Within DD-RSH-CAM, interstitial Cu in α-AlF3 in R-3c is found to have a d_min(Cu–F), q = +3 of 1.86 angstrom, a d_min(Cu–F), q = +2 of 1.95 angstrom, a d_min(Cu–F), q = +1 of 2.16 angstrom, a d_min(Cu–F), q = 0 of 2.35 angstrom and a d_min(Cu–F), q = -1 of 2.36 angstrom.
Within DD-RSH-CAM, the Cu_{Ca} defect in alpha-CaF2 (remark: this charge state isn't settled) is found to have a d_min(Cu–F), q = +3 of 1.83 angstrom, an off-centre displacement of the Cu atom at charge +3 of 0.47 angstrom, a d_min(Cu–F), q = +2 of 1.84 angstrom, an off-centre displacement of the Cu atom at charge +2 of 0.54 angstrom, a d_min(Cu–F), q = +1 of 1.87 angstrom and an off-centre displacement of the Cu atom at charge +1 of 0.00 angstrom.
The Cu_{Mg} defect in rutile MgF2 was studied in HSE (remark: this charge state isn't settled), where its d_min(Cu–F), q = +1 equals 1.89 angstrom, its off-centre displacement of the Cu atom at charge +1 equals 0.00 angstrom, its d_min(Cu–F), q = -1 equals 2.10 angstrom and its off-centre displacement of the Cu atom at charge -1 equals 0.01 angstrom.
Within r²SCAN, Cu on Y's site in orthorhombic YF3 in Pnma (remark: this charge state isn't settled) is found to have a d_min(Cu–F), q = +3 of 1.75 angstrom, an off-centre displacement of the Cu atom at charge +3 of 1.33 angstrom, a d_min(Cu–F), q = +1 of 1.86 angstrom, an off-centre displacement of the Cu atom at charge +1 of 0.55 angstrom, a d_min(Cu–F), q = 0 of 1.88 angstrom and an off-centre displacement of the Cu atom at charge 0 of 0.52 angstrom.